Calculated properties

crystal	symmetry	case	experimental value	method	result
tetragonal Pb2SnZrO6	P4/mmm, #123	-	-	DFT-PBE	computed min. direct gap 2.085 eV
orthorhombic SbAl3P3As	Pmm2, #25	-	-	DFT-PBE	volume 23.9 A^3/atom
perovskite KCoF3	-	-	-	DFT-r2SCAN	magnetic moment 0.00 μB per atom
In2GaPAs2	P3m1	+1% uniaxial strain along [0001]	-	HSEsol	computed band gap 0.56 eV
orthorhombic InGaAl2Sb4	Pmm2, #25	external pressure of 1 GPa	-	DFT-PBEsol	effective mass of electrons 0.12 m_0
gamma-CuI	F-43m	-	hole mass 1.4 m_e (from emission band temperature shift, exciton-electron collision emission), C11 45.1 GPa (sphalerite), C12 30.7 GPa (sphalerite)	GFN1-xTB (tight binding)	hole eff. mass (directional harmonic avg.) 0.826 m_0; G_H 16.98 GPa; polycrystalline Young's modulus (Hill) 46.03 GPa; stiffness matrix element C11 66.46 GPa; stiffness matrix element C12 46.50 GPa
Mo3SSe5	-	sheet	-	DFT-PBE	a 3.297 Å; length of lattice vector b 17.12 Å; mean nearest-neighbor separation 2.496 Å; vertical distance between the top and bottom atoms 3.404 Å
orthorhombic Nb4AsP3	Pmm2, #25	+1.5% uniaxial deformation along [010]	-	SevenNet-l3i5 (machine-learned potential)	volume 16.7 A^3/atom